Calculated properties

We ran r2SCAN+rVV10 on the O₂ adsorption complex on clean W(110) (molecular adsorbate, areal density 0.88 nm⁻²) (remark: at best metastable, as a reacted form is lower in r2SCAN+rVV10) and found that its substrate deformation energy E_def,sub is 0.43 eV, its deformation energy of the adsorbate is 0.15 eV, its E_int between the deformed adsorbate and surface is -1.97 eV, its nonlocal dispersion contribution to the adsorption energy is -0.11 eV, its zero-point energy change upon adsorption (ΔZPE) is 0.05 eV and its highest normal-mode wavenumber of the adsorbate in the harmonic approximation is 1277 1/cm.